Ti2VIr3 (space group P4/mmm) / GGA-PBEsol / lowest optical phonon at the zone centre (negative if imaginary) 60.61 cm⁻¹
MgZn2SSe2 (space group I-4m2) / GGA-PBEsol / lowest optical phonon at the zone centre (negative if imaginary) 61.87 cm⁻¹